| formula | space group | theory | net moment [μB per atom] |
|---|---|---|---|
| Cd2GeAs4 | Pnma | r2SCAN meta-GGA | 0.0 |
| P2S7 | P21/c | r2SCAN+rVV10 | 0.0 |
| Cu2CoO5 | C2/c | r2SCAN meta-GGA | 0.0 |
| Fe3Pd8 | C2/m | r2SCAN+rVV10 | 1.1 |